First-principles data

compound & space group & system & functional & remark & result & experiment \\
\hline
ordered Hf₀.₅Zr₀.₅O₂ & P2₁ & arsenic substituting for oxygen, chemically ordered alloy, host site 2a with 2 Zr/1 Hf/1 O coordination, d_avg = 2.21 Å & DFT (r2SCAN) & - & shortest As–O bond length, q = +1 1.93 Å; As off-site displacement, q = +1 0.69 Å; shortest As–Zr bond length, q = 0 2.42 Å; As off-site displacement, q = 0 0.52 Å; shortest As–Zr bond length, q = -1 2.41 Å; As off-site displacement, q = -1 0.58 Å & - \\
Cl on the Mo site at the (103)[010] symmetric tilt grain boundary in C11b MoSi₂ & - & A = 0.99 nm² per solute & RPBE & not checked against measurements & solute segregation energy to the energetically preferred site from a substitutional site in bulk MoSi₂ (negative if bound) -0.93 eV & - \\
polar Pca2₁ HfO₂ containing B on 12.5% of cation sites together with compensating O-site vacancies on 3.12% of O sites & - & zero stress, single Hf₂₈B₄O₆₂ SQS, single domain, axis 1 ∥ long axis, axis 3 ∥ P (fluorite reference) & DFT (PBEsol) & not checked against measurements & piezoelectric modulus d33 -1.3 pm/V; piezoelectric modulus d31 -3.4 pm/V; piezoelectric modulus d32 -1.1 pm/V; piezoelectric modulus d15 -4.1 pm/V; piezoelectric modulus d24 4.2 pm/V; effective piezoelectric coefficient d33,f of a clamped film along c -2.58 pm/V & - \\
a-InGaZnO (In:Ga:Zn = 4:2:3) & - & O atom (neighbours Zn at 2.04 Å (which has 4 O), In at 2.17 Å (5 O), In at 2.24 Å (5 O), In at 2.26 Å (5 O); 2.33 Å from the defect) at interstitial H (charge 0; as H on metal; nearest metals In at 2.0 Å, In at 2.2 Å, Ga at 2.3 Å, In at 2.5 Å and In at 3.3 Å) & HSE06 on r2SCAN geometries & a learned potential made the glass; this form is never the stable one in HSE06 & isotropic hyperfine interaction constant of the ¹⁷O nucleus -30.5 MHz; ¹⁷O HFC tensor principal value of least magnitude -12.5 MHz; ¹⁷O HFC tensor principal value of intermediate magnitude -12.7 MHz; principal ¹⁷O hyperfine coupling constant of largest magnitude -66.3 MHz & - \\
the reaction TiBr4* → TiBr3* + Br* on Si-terminated C49-TiSi2(021) (axes a < c < b) & - & - & harmonic transition-state theory on rev-vdW-DF2 & this method missed its lab check on barriers; the surface itself rearranges; DFT didn't follow the whole path & log10 of the reverse rate constant in s⁻¹ at 300 °C, per site at unit coverages -0.6 & - \\
Al & Fm-3m & interstitial B at the 1/2⟨110⟩ 60° dislocation, Burgers vector 1/2⟨110⟩, line along ⟨110⟩, glide plane (111), one defect per 8.5 Å of line & r2SCAN on PBEsol geometries & this method missed its lab check & binding energy to the dislocation (positive = attractive) 0.72 eV & - \\
Ni₂Si(100) surface & Pnma & outer planes as cut: Si/Si/Ni/Ni at depths of 0.0/0.4/0.6/1.2 Å, axes: 5.0 × 3.7 × 7.0 Å & r2SCAN+rVV10//rev-vdW-DF2 & not checked against measurements & vacuum work function 4.9 eV & Ni2Si (Pnma): work function = 4.94 eV \\
m-ZrO₂ & - & indium substituting for zirconium, spin-polarized, total moment 1 μB at charge state 0 and 0 μB at charge state -1 & hybrid DFT (HSE06) & the same atoms are lower as another defect; such values missed their lab check & ħω_eff, charge state q = 0, along the 0/-1 configuration coordinate 33 meV; reorganisation energy λ for q = -1, starting at the q = 0 equilibrium geometry 1.50 eV; Huang-Rhys parameter for charge state -1, from the relaxed geometry of charge state 0 36; ħω_eff, charge state q = -1, along the 0/-1 configuration coordinate 37 meV; PL band width W(0 K) for electron capture by the 0 state 0.66 eV & - \\
a shorted capacitor of wurtzite Al0.67Sc0.33N (0001) between Al(111) electrodes & - & 8 cation planes thick, ordered alloy with zigzag chains of the rarer cation, fcc Al strained to fit the film, abrupt single-domain model, with 1 N added for each outermost cation at its top interface, polarized toward the top interface, at the interface that the polarization points away from & r2SCAN+rVV10 & not checked against measurements; an electrode reconstructed & out-of-plane separation Δz between the film's outermost cations and the electrode's terminating plane 2.57 Å; Δz_buckling (first electrode layer) 0.88 Å; total Bader charge in the interface-side half of the electrode slab 5.65 e/nm²; mean Bader charge on the outermost nitrogen atoms of the film -2.29 e; maximum height of the film's N atoms above its outermost cation plane 0.54 Å & - \\
GaN & F4̄3m & As_N at the (111) intrinsic stacking fault, in the q = 0 charge state & DFT (r2SCAN) & not checked against measurements & segregation energy at the site closest to the fault plane (negative = bound) 0.095 eV; minimum segregation energy among sites near the fault, negative if attractive -0.011 eV; Δγ per 1% of sites (dilute random solution estimate) 2.5 mJ/m² & - \\
Ti at an W site in a-W₃₆Si₁₄N₅₀ & - & mean of the per-site values & PBEsol on r2SCAN geometries & not checked against measurements; a learned potential made the glass; some hops don't start from their lowest state; sites were chosen for an easy hop of the host's atom & dopant–vacancy pair binding energy, adjacent W vacancy, positive if attractive 0.02 eV; barrier to jump into a neighbouring W vacancy 0.89 eV; activation energy offset from tungsten self-diffusion by vacancy hopping (migration energy difference minus vacancy binding energy) -0.48 eV & - \\
complexed product pair [W(OSiH₂OSiH₂OH)F₅···HF] from the reaction of WF₆ with HOSiH₂OSiH₂OH in the gas phase & - & singlet; path: proton relay through the neighboring OH; second reactant: a molecular model of a pair of neighbouring silanols; surface modeled: silica & PW6B95-D3(BJ)//ωB97X-D3(BJ) & not checked against measurements & enthalpy at 298 K with respect to the infinitely separated reactants -57.9 kJ mol⁻¹ & - \\
layered hexagonal (held flat) ZnO with Be on 41.7% of the cation sites & - & stress-free, one quasi-random Zn28Be20O48 cell & r2SCAN+rVV10 & not checked against measurements & energy difference from the wurtzite phase, E − E_wurtzite 222.6 meV per formula unit & - \\
H_i near the a-HfO₂/a-Al₂O₃ interface & - & on the a-Al₂O₃ side, 0.3 Å from interface 2, bonds: 1 O at charge +1, 2 Hf at charge -1 & TASK & one site in one model; shallow levels aren't counted; its depth differs with its charge & lowest-formation-energy charge state with the Fermi level at the valence band edge of amorphous HfO₂ 1 e; stable charge state with the Fermi level at the conduction band minimum of a-HfO₂ -1 e & - \\
surface reaction H₂(ad) → 2 H(ad) on Mo(110) with coadsorbed CO (7.1 nm⁻²) & - & 1.12 nm² of surface per periodic cell & harmonic transition-state theory on r2SCAN+rVV10//rev-vdW-DF2 & the same calculation in rev-vdW-DF2 missed its lab check on clean surfaces' barriers & log₁₀ of the forward rate constant kf (s⁻¹) at 200 °C 12.3; log₁₀ of the forward rate constant kf (s⁻¹) at 300 °C 12.4; log₁₀ of the forward rate constant kf (s⁻¹) at 400 °C 12.5; log10 of the reverse rate constant in s⁻¹ at 300 °C, per site at unit coverages 4.3; log10(reaction probability per collision from the gas) at 300 °C, site blocking by the layer ignored -0.2 & - \\
β-Si3N4 & P63/m & interstitial O next to interstitial O, in its lowest form at each charge & DD-r2SCAN & not checked against measurements & algebraically smallest eigenvalue of Pij, the elastic dipole tensor, in the 0 charge state (positive if the crystal expands) 12.6 eV; median of the three elastic dipole tensor eigenvalues for the defect with charge 0 (positive when the crystal tends to expand) 22.1 eV; P1 in the 0 charge state (elastic dipole principal values ordered P1 ≥ P2 ≥ P3, positive for dilatation of the crystal) 28.6 eV & - \\
YCu & Pm-3m & r2SCAN structure & HSE06 + Boltzmann transport with a constant relaxation time & the same calculation in r2SCAN missed its lab check on Hall coefficients for a constant mean free path & ordinary Hall coefficient R0 in the weak-field limit at 295 K (negative for electron-like carriers) 1.06 ×10⁻¹⁰ m³/C & - \\
amorphous In-Ga-Zn oxide (In:Ga:Zn = 10:1:1) & - & O atom (bonded to 3 In; 3.04 Å from the defect) at an O vacancy holding two H (charge +2; as one H on metal and a hydroxyl; the missing O was bonded to 3 In and 1 Zn; nearest metals In at 1.9 Å, In at 2.3 Å, Zn at 2.6 Å, In at 2.8 Å and In at 3.4 Å) & DFT (r2SCAN) & such values missed their lab check; a learned potential made the glass & nuclear quadrupole coupling constant C_Q of ¹⁷O 3.76 MHz; EFG tensor asymmetry 0.56 & - \\
anion dissociation (SiHF₂I⁻ → SiHFI⁻ + F, gas phase) & - & - & ωB97M-V//ωB97X-D3(BJ) & not checked against measurements & E_diss at 0 K 4.66 eV & - \\
monoclinic (P21/c) ZrO2 with Ga on 6.25% of the cation sites and V on 6.25% of the cation sites & - & stress-free, one quasi-random Zr28Ga2V2O64 cell & r2SCAN+rVV10 & - & theoretical density 5.702 g/cm^3; effective frequency of the polar phonons 332 1/cm & - \\
bare TiN(100) surface & - & surface Ti atom (bonded to 5 N, and to C of the adsorbate; 0.1 Å below the adsorbate-free surface's top heavy atom) beside intact adsorbed (benzene)(1,3-cyclohexadiene)ruthenium, surface coverage 0.86 nm⁻² & RPBE ΔSCF on r2SCAN+rVV10 geometries & its lab check passed, but had no case like this; partly dissociated, with a bond stretched by over 18% & EB(Ti 2p3/2) − EB(substrate Ti 2p3/2) 0.04 eV & - \\
beta-Ga2O3 & C2/m & interstitial S, in the lowest form on its migration path & hybrid DFT (HSE06) & a rival form or path lies close; not checked against measurements & algebraically smallest eigenvalue of Pij, the elastic dipole tensor, in the 0 charge state (positive if the crystal expands) 18.6 eV; median of the three elastic dipole tensor eigenvalues for the defect with charge 0 (positive when the crystal tends to expand) 21.2 eV; P1 in the 0 charge state (elastic dipole principal values ordered P1 ≥ P2 ≥ P3, positive for dilatation of the crystal) 29.9 eV & - \\
Tl-doped Ge (Fd-3m, 6.8×10²⁰ cm⁻³, 1.56 at.% substitutional Tl) & - & regularly spaced neutral dopants, constrained to the pristine r2SCAN cell, no SO coupling, CBM assigned to the L point & DFT (r2SCAN) & not checked against measurements & number of delocalised holes introduced per dopant 1 & - \\
reactant complex of the gas-phase ligand exchange Al(CH3CH(CH3)O)(CH3)2 + Zn(C2H5)2 → Al(C2H5)(CH3)2 + Zn(CH3CH(CH3)O)(C2H5) & - & 2S+1 = 1 & ωB97M-V//ωB97X-D3(BJ) & not checked against measurements & enthalpy at 298 K with respect to the infinitely separated reactants -54.5 kJ mol⁻¹ & - \\
Si–N scission of a water-solvated silicon nitride cluster (Si(NH₂)(OH)₂-NH₂) by HF in combination with the H₃O⁺ cation & - & extra explicit H2O: 3, etchant: 1 mol/L, preassociated, mechanism: associative & ωB97M-V/SMD//B3LYP-D4 & this method missed its lab check & IM3 adduct electronic energy (vs. free reactants) -189.0 kJ mol⁻¹; ΔE_elec of TS4 (Si–O cleavage) vs. separated reactants -169.3 kJ mol⁻¹; ΔE_elec of adduct IM4 relative to the isolated reactants -204.5 kJ mol⁻¹; electronic energy of the fifth transition state relative to the separated reactants (Si-N breaks and H transfer) -138.0 kJ/mol; electronic energy change from the isolated reactants to the product complex -239.3 kJ mol⁻¹ & - \\
(2×1)-reconstructed Si(100) surface with each dimer atom capped by one H & - & Si atom (in F2Si; bonded to 2 F, and to 2 Si of the surface) of reacted SiF2 (inserted into a surface Si-Si bond), surface coverage 0.85 nm⁻² & PBEsol ΔSCF on r2SCAN+rVV10 geometries & not checked against measurements; other products may be lower & Si 2p3/2 binding energy shift relative to Si bonded to 2 F in gas-phase SiF₂ -4.00 eV & - \\
Ru(0001) with 1.0 F per nm² on its terrace & - & etch step *RuOF + *F → RuOF2(g) (the Ru is an adatom, and takes F from the terrace), 1.01 nm² cell & RPBE//r2SCAN+rVV10 & not checked against measurements; its electronic state is in doubt; the open-shell product is less sure & ΔE to the separated products 3.21 eV & - \\
CsCl-type RuAl(110) surface with a 0.75 ML homoepitaxial adlayer of randomly occupied lattice sites & - & ensemble average over 2 supercells, each 101 Å² in surface area & LAK + Boltzmann transport & the same calculation in r2SCAN missed its lab check on pure metals & diffusivity of surface scattering, 1 - p (0 if perfectly specular) 0.819; current-direction-averaged slope of film resistivity versus inverse thickness per surface, thick-film limit 8.97 μΩ cm nm; one surface's contribution to (ρ − ρ0)d in a thick film with current along [001] 5.07 μΩ cm nm; one surface's contribution to (ρ − ρ0)d in a thick film with current along [11̄0] 12.88 μΩ cm nm & - \\
the aqueous conversion of [Y(C2H3O2)(H2O)6]²⁺ (dodecahedral, singlet, ligand bound by 2 carboxyl O) to [Y(C2H3O2)(H2O)8]²⁺ (capped square antiprismatic, singlet, ligand bound by 1 carboxyl O) & - & balanced by liquid water; ligand, in any protonation state: acetate & ωB97M-V/SMD//B3LYP-D4 with 12 explicit outer waters and a learned potential's vibrations & not checked against measurements; unsure by about 10 kJ/mol & ΔG°(25 °C) 23.0 kJ mol⁻¹ & - \\
bare Cu(111) surface & - & O atom (in Cl2OP; bonded to P, and to Cu of the surface) of reacted POCl3 (split into Cl2OP (on Cu) and Cl (on Cu)), surface coverage 1.14 nm⁻² & RPBE ΔSCF on r2SCAN+rVV10 geometries & not checked against measurements; other products may be lower & O 1s XPS chemical shift referenced to O bonded to P in the free POCl₃ molecule after addition of the adsorbate-free surface's work function -2.82 eV & - \\
Hg–Pb pair (neutral atoms, isolated) & - & state: lowest found, energy reference: free atoms & scalar-relativistic MP2 & not checked against measurements; lacks spin-orbit coupling, which matters here & pair interaction energy at an interatomic distance of 1.2 Å 177.0 eV; pair interaction energy at an interatomic distance of 1.3 Å 116.4 eV; pair interaction energy at an interatomic distance of 1.4 Å 75.82 eV; pair interaction energy at an interatomic distance of 1.5 Å 49.23 eV; pair interaction energy at an interatomic distance of 1.6 Å 31.88 eV; pair interaction energy at an interatomic distance of 1.8 Å 13.06 eV & - \\
amorphous form of InGaZnO₄ & - & Ga atom (bonded to 4 O; 2.92 Å from the defect) at interstitial H (charge -1; as a hydroxyl; nearest metals Ga at 2.5 Å, Ga at 2.5 Å, Ga at 2.8 Å, Ga at 2.9 Å and In at 3.0 Å) & LAK on r2SCAN geometries & such values missed their lab check; a learned potential made the glass; metals trap two of the electrons, and in HSE06 such forms are almost never as stable as charge +1; includes a lasting rearrangement of the glass; the sign means little, as η is near 1 & ⁷¹Ga quadrupole coupling constant (C_Q) 13.2 MHz & - \\